DFT-r2SCAN run on reduced-density amorphous InGaZnO4 (ρ = 4.75 g cm⁻³), O atom (bonded to 1 In, 1 Ga and 1 Zn; 2.62 Å from the defect) at an O vacancy (charge 0; the missing O was bonded to 1 In, 1 Ga and 1 Zn; nearest metals In at 1.5 Å, Zn at 1.7 Å, Ga at 2.7 Å, Zn at 2.9 Å and Zn at 3.5 Å) (remark: not checked against measurements; a learned potential made the glass; includes a lasting rearrangement of the glass; with the core hole its sign may differ) finished: initial-state O 1s core-level shift (CLS) from the mean O binding energy in the defect-free film = 0.01 eV, ΔE_B(O 1s, initial state) with respect to the same site in the defect-free cell = -0.24 eV